r2SCAN with spin-orbit coupling gives Li2LaSbSe4 (C2) a r2SCAN spin splitting at the valence band maximum of 27 meV, a Rashba spin-orbit coupling strength at the top of the valence band in r2SCAN of 0.68 eV Å, a fraction of the valence-band-edge spin texture along a single axis (r2SCAN) of 86 %, an overall single-axis fraction of the VBM spin texture (r2SCAN) of 86 % and a r2SCAN spin splitting at the conduction band minimum of 102 meV.
r2SCAN with spin-orbit coupling gives Nb2S4IBr3 (Cm) a r2SCAN spin splitting at the valence band maximum of 9 meV, a r2SCAN spin splitting at the conduction band minimum of 26 meV and a r2SCAN VBM valley splitting of 9 meV.
r2SCAN with spin-orbit coupling gives KZnSb (potassium zinc antimonide) (P-6m2) a r2SCAN spin splitting at the valence band maximum of 0.000 meV, a Rashba spin-orbit coupling strength at the top of the valence band in r2SCAN of 0.00 eV Å, a r2SCAN spin splitting at the conduction band minimum of 0.000 meV, a Rashba parameter at the conduction band minimum (r2SCAN) of 0.02 eV Å and a r2SCAN VBM valley splitting of 0.000 meV.
r2SCAN with spin-orbit coupling gives LiBiO2 (lithium bismuth oxide) (P2/c) a r2SCAN spin splitting at the valence band maximum of 0.000 meV, a Rashba spin-orbit coupling strength at the top of the valence band in r2SCAN of 0.00 eV Å, a r2SCAN spin splitting at the conduction band minimum of 0.000 meV, a Rashba parameter at the conduction band minimum (r2SCAN) of 0.00 eV Å and a r2SCAN VBM valley splitting of 0.000 meV.
r2SCAN with spin-orbit coupling gives BaAg2S2 (barium silver sulfide) (I4_1/amd) a r2SCAN spin splitting at the valence band maximum of 0.000 meV, a Rashba spin-orbit coupling strength at the top of the valence band in r2SCAN of 0.00 eV Å, a r2SCAN spin splitting at the conduction band minimum of 0.000 meV, a Rashba parameter at the conduction band minimum (r2SCAN) of 0.00 eV Å and a r2SCAN VBM valley splitting of 0.000 meV.
r2SCAN with spin-orbit coupling predicts that Hg2SO4 (Pmma) has a r2SCAN spin splitting at the valence band maximum of 0.000 meV, a Rashba spin-orbit coupling strength at the top of the valence band in r2SCAN of 0.00 eV Å, a r2SCAN spin splitting at the conduction band minimum of 0.000 meV, a Rashba parameter at the conduction band minimum (r2SCAN) of 0.00 eV Å and a r2SCAN VBM valley splitting of 0.000 meV.
r2SCAN with spin-orbit coupling predicts that TlSbS2 (R3) has a r2SCAN spin splitting at the valence band maximum of 19 meV, a Rashba spin-orbit coupling strength at the top of the valence band in r2SCAN of 0.43 eV Å, a fraction of the valence-band-edge spin texture along a single axis (r2SCAN) of 58 %, an overall single-axis fraction of the VBM spin texture (r2SCAN) of 58 % and a r2SCAN spin splitting at the conduction band minimum of 56 meV.
r2SCAN with spin-orbit coupling predicts that ZnSb2 (zinc antimonide) (P4_32_12) has a r2SCAN spin splitting at the valence band maximum of 15 meV, a Rashba spin-orbit coupling strength at the top of the valence band in r2SCAN of 0.58 eV Å, a fraction of the valence-band-edge spin texture along a single axis (r2SCAN) of 94 %, an overall single-axis fraction of the VBM spin texture (r2SCAN) of 93 % and a r2SCAN spin splitting at the conduction band minimum of 75 meV.
r2SCAN with spin-orbit coupling gives MgZrN2 (magnesium zirconium nitride) (P-6m2) a r2SCAN spin splitting at the valence band maximum of 0.000 meV, a Rashba spin-orbit coupling strength at the top of the valence band in r2SCAN of 0.00 eV Å, a r2SCAN spin splitting at the conduction band minimum of 67 meV and a r2SCAN VBM valley splitting of 0.000 meV.
r2SCAN with spin-orbit coupling predicts that Tl3AsO4 (P6_3) has a r2SCAN spin splitting at the valence band maximum of 14 meV, a r2SCAN spin splitting at the conduction band minimum of 0.000 meV, a Rashba parameter at the conduction band minimum (r2SCAN) of 0.09 eV Å, a r²SCAN single-axis weight of the spin polarisation at the bottom of the conduction band of 35 % and an overall single-axis fraction of the CBM spin texture (r2SCAN) of 35 %.
r2SCAN with spin-orbit coupling predicts that BaCd2As2 (barium cadmium arsenide) (P-3m1) has a r2SCAN spin splitting at the valence band maximum of 0.000 meV, a Rashba spin-orbit coupling strength at the top of the valence band in r2SCAN of 0.00 eV Å, a r2SCAN spin splitting at the conduction band minimum of 0.000 meV, a Rashba parameter at the conduction band minimum (r2SCAN) of 0.00 eV Å and a r2SCAN VBM valley splitting of 0.000 meV.
r2SCAN with spin-orbit coupling gives LiPbF3 (lithium lead fluoride) (R3c) a r2SCAN spin splitting at the valence band maximum of 5 meV, a Rashba spin-orbit coupling strength at the top of the valence band in r2SCAN of 0.15 eV Å, a fraction of the valence-band-edge spin texture along a single axis (r2SCAN) of 99 %, a r2SCAN spin splitting at the conduction band minimum of 6 meV and a Rashba parameter at the conduction band minimum (r2SCAN) of 0.16 eV Å.
r2SCAN with spin-orbit coupling predicts that PbGeBrF3 (P3m1) has a r2SCAN spin splitting at the valence band maximum of 53 meV, a r2SCAN spin splitting at the conduction band minimum of 49 meV, a Rashba parameter at the conduction band minimum (r2SCAN) of 0.78 eV Å and a r2SCAN VBM valley splitting of 53 meV.
r2SCAN with spin-orbit coupling predicts that LiInPo2 (I-42d) has a r2SCAN spin splitting at the valence band maximum of 1 meV, a Rashba spin-orbit coupling strength at the top of the valence band in r2SCAN of 0.17 eV Å, a fraction of the valence-band-edge spin texture along a single axis (r2SCAN) of 50 %, an overall single-axis fraction of the VBM spin texture (r2SCAN) of 48 % and a r2SCAN spin splitting at the conduction band minimum of 31 meV.
r2SCAN with spin-orbit coupling predicts that intermetallic WPtIn4 (F222) has a r2SCAN spin splitting at the valence band maximum of 100 meV, a r2SCAN spin splitting at the conduction band minimum of 70 meV and a r2SCAN VBM valley splitting of 100 meV.
r2SCAN with spin-orbit coupling gives BaI4 (P21) a r2SCAN spin splitting at the valence band maximum of 105 meV, a r2SCAN spin splitting at the conduction band minimum of 24 meV and a r2SCAN VBM valley splitting of 105 meV.
r2SCAN with spin-orbit coupling gives Rb2Au3Sb (R3m) a r2SCAN spin splitting at the valence band maximum of 119 meV, a r2SCAN spin splitting at the conduction band minimum of 77 meV and a r2SCAN VBM valley splitting of 119 meV.
r2SCAN with spin-orbit coupling predicts that Li2GeTe3 (Imm2) has a r2SCAN spin splitting at the valence band maximum of 8 meV, a Rashba spin-orbit coupling strength at the top of the valence band in r2SCAN of 0.15 eV Å, a fraction of the valence-band-edge spin texture along a single axis (r2SCAN) of 63 %, an overall single-axis fraction of the VBM spin texture (r2SCAN) of 63 % and a r2SCAN spin splitting at the conduction band minimum of 14 meV.
r2SCAN with spin-orbit coupling gives SrCaHgSbAs (Cmc2_1) a r2SCAN spin splitting at the valence band maximum of 3 meV, a Rashba spin-orbit coupling strength at the top of the valence band in r2SCAN of 0.81 eV Å, a fraction of the valence-band-edge spin texture along a single axis (r2SCAN) of 100 %, an overall single-axis fraction of the VBM spin texture (r2SCAN) of 100 % and a r2SCAN spin splitting at the conduction band minimum of 7 meV.
r2SCAN with spin-orbit coupling gives CuNbCl6 (R3) a r2SCAN spin splitting at the valence band maximum of 6 meV, a Rashba spin-orbit coupling strength at the top of the valence band in r2SCAN of 0.05 eV Å, a fraction of the valence-band-edge spin texture along a single axis (r2SCAN) of 100 %, an overall single-axis fraction of the VBM spin texture (r2SCAN) of 97 % and a r2SCAN spin splitting at the conduction band minimum of 11 meV.
r2SCAN with spin-orbit coupling gives AuAsSe (Pca2_1) a r2SCAN spin splitting at the valence band maximum of 60 meV, a r2SCAN spin splitting at the conduction band minimum of 133 meV and a r2SCAN VBM valley splitting of 0.000 meV.
r2SCAN with spin-orbit coupling predicts that Cd3PI3 (Pm) has a r2SCAN spin splitting at the valence band maximum of 1 meV, a Rashba spin-orbit coupling strength at the top of the valence band in r2SCAN of 0.14 eV Å, a fraction of the valence-band-edge spin texture along a single axis (r2SCAN) of 99 %, an overall single-axis fraction of the VBM spin texture (r2SCAN) of 90 % and a r2SCAN spin splitting at the conduction band minimum of 3 meV.
r2SCAN with spin-orbit coupling predicts that Pt3Sn2Se6 (platinum tin selenide) (P3m1) has a r2SCAN spin splitting at the valence band maximum of 52 meV, a r2SCAN spin splitting at the conduction band minimum of 10 meV and a r2SCAN VBM valley splitting of 52 meV.
r2SCAN with spin-orbit coupling predicts that Pb2WO5 (lead tungsten oxide) (Cc) has a r2SCAN spin splitting at the valence band maximum of 2 meV, a r2SCAN spin splitting at the conduction band minimum of 155 meV, a Rashba parameter at the conduction band minimum (r2SCAN) of 0.62 eV Å, a r²SCAN single-axis weight of the spin polarisation at the bottom of the conduction band of 67 % and an overall single-axis fraction of the CBM spin texture (r2SCAN) of 61 %.
r2SCAN with spin-orbit coupling gives HgInTe2Br (Pmn2_1) a r2SCAN spin splitting at the valence band maximum of 82 meV, a Rashba spin-orbit coupling strength at the top of the valence band in r2SCAN of 1.42 eV Å, a fraction of the valence-band-edge spin texture along a single axis (r2SCAN) of 100 %, an overall single-axis fraction of the VBM spin texture (r2SCAN) of 100 % and a r2SCAN spin splitting at the conduction band minimum of 24 meV.
r2SCAN with spin-orbit coupling gives PbNi(CN)4 (P2/c) a r2SCAN spin splitting at the valence band maximum of 0.000 meV, a Rashba spin-orbit coupling strength at the top of the valence band in r2SCAN of 0.00 eV Å, a r2SCAN spin splitting at the conduction band minimum of 0.000 meV, a Rashba parameter at the conduction band minimum (r2SCAN) of 0.00 eV Å and a r2SCAN VBM valley splitting of 0.000 meV.
r2SCAN with spin-orbit coupling predicts that TlBa2BiS4 (thallium barium bismuth sulfide) (Cm) has a r2SCAN spin splitting at the valence band maximum of 14 meV, a Rashba spin-orbit coupling strength at the top of the valence band in r2SCAN of 0.44 eV Å, a fraction of the valence-band-edge spin texture along a single axis (r2SCAN) of 61 %, an overall single-axis fraction of the VBM spin texture (r2SCAN) of 61 % and a r2SCAN spin splitting at the conduction band minimum of 124 meV.
r2SCAN with spin-orbit coupling predicts that CsBiTa2O7 (Pmc21) has a r2SCAN spin splitting at the valence band maximum of 19 meV, a r2SCAN spin splitting at the conduction band minimum of 9 meV, a Rashba parameter at the conduction band minimum (r2SCAN) of 0.25 eV Å, a r²SCAN single-axis weight of the spin polarisation at the bottom of the conduction band of 100 % and an overall single-axis fraction of the CBM spin texture (r2SCAN) of 100 %.
r2SCAN with spin-orbit coupling predicts that Rb2BiInBr6 (I4/m) has a r2SCAN spin splitting at the valence band maximum of 0.000 meV, a Rashba spin-orbit coupling strength at the top of the valence band in r2SCAN of 0.00 eV Å, a r2SCAN spin splitting at the conduction band minimum of 0.000 meV, a Rashba parameter at the conduction band minimum (r2SCAN) of 0.00 eV Å and a r2SCAN VBM valley splitting of 0.000 meV.
r2SCAN with spin-orbit coupling gives Ge3TeI2Br2 (C2) a r2SCAN spin splitting at the valence band maximum of 5 meV, a r2SCAN spin splitting at the conduction band minimum of 13 meV, a Rashba parameter at the conduction band minimum (r2SCAN) of 0.32 eV Å, a r²SCAN single-axis weight of the spin polarisation at the bottom of the conduction band of 54 % and an overall single-axis fraction of the CBM spin texture (r2SCAN) of 54 %.
r2SCAN with spin-orbit coupling gives Cs2Pt3Te2Se2 (Fmm2) a r2SCAN spin splitting at the valence band maximum of 12 meV, a Rashba spin-orbit coupling strength at the top of the valence band in r2SCAN of 0.13 eV Å, a fraction of the valence-band-edge spin texture along a single axis (r2SCAN) of 82 %, a r2SCAN spin splitting at the conduction band minimum of 39 meV and a r2SCAN VBM valley splitting of 0.000 meV.
r2SCAN with spin-orbit coupling gives BaSrCa2Te4 (barium strontium calcium telluride) (P6_3/mmc) a r2SCAN spin splitting at the valence band maximum of 0.000 meV, a Rashba spin-orbit coupling strength at the top of the valence band in r2SCAN of 0.00 eV Å, a r2SCAN spin splitting at the conduction band minimum of 0.000 meV, a Rashba parameter at the conduction band minimum (r2SCAN) of 0.00 eV Å and a r2SCAN VBM valley splitting of 0.000 meV.